DFT results

Compound & Space group & Functional & Result \\
\hline
CaHfLa$_{2}$P$_{4}$ & P2/m & DFT (r2SCAN) & Fermi-level DOS including spin-orbit effects 0.11 per eV per atom; cohesive energy with SOC 5.22 eV/atom \\
Al$_{7}$La$_{3}$Ni$_{4}$ & C2/m & DFT (r2SCAN) & intraband plasma frequency 2.92 eV; v$_{F}$,rms 3.46 ×10⁵ m/s; ρ·λ 21.9 ×10⁻¹⁶ Ω m²; lowest plasma frequency ω$_{p}$ 2.01 eV; maximum Drude plasma frequency 4.02 eV; product of resistivity and electron mean free path along the most favourable axis 12.6 ×10⁻¹⁶ Ω m² \\
La3Mg2Ag & Cmmm & DFT (r2SCAN) & dip position in the reflection spectrum 570 nm; reflectance at the dip 55 % \\
CuRbTe$_{3}$Zr & P2$_{1}$/m & r2SCAN+rVV10 & Rb-site V$_{zz}$ -2.23 ×10²¹ V/m²; η$_{Q}$(Rb) 0.13; Rb quadrupolar coupling constant C$_{Q}$ (absolute value) 7.20 MHz; Rb NQR frequency ν$_{NQR}$ (highest line) 3.61 MHz; Cu-site V$_{zz}$ 2.06 ×10²¹ V/m²; η$_{Q}$(Cu) 0.07 \\
PS$_{2}$SbY$_{4}$ & P2/m & DFT (r2SCAN) & imaginary dielectric function ε$_{2}$ (interband only) at 0.5 eV 22; imaginary dielectric function ε$_{2}$ (interband only) at 0.75 eV 6.9; imaginary dielectric function ε$_{2}$ (interband only) at 1 eV 6.9; imaginary dielectric function ε$_{2}$ (interband only) at 1.25 eV 4.0; imaginary dielectric function ε$_{2}$ (interband only) at 1.5 eV 3.7; imaginary dielectric function ε$_{2}$ (interband only) at 2 eV 4.2 \\
F$_{2}$ORu & P2$_{1}$/c & DFT (r2SCAN) & electron effective mass m* 4.80 m_0 \\
AsBaFe$_{2}$N$_{2}$ & P2$_{1}$/m & DFT (r2SCAN) & formation energy from the elements -0.49 eV/atom \\
CaLa2Te3 & P-3m1 & r2SCAN+rVV10 & single-crystal elastic constant C11 83.7 GPa; single-crystal elastic constant C12 28.3 GPa; single-crystal elastic constant C13 42.8 GPa; single-crystal elastic constant C33 72.7 GPa; single-crystal elastic constant C44 43.7 GPa; single-crystal elastic constant C14 19.9 GPa \\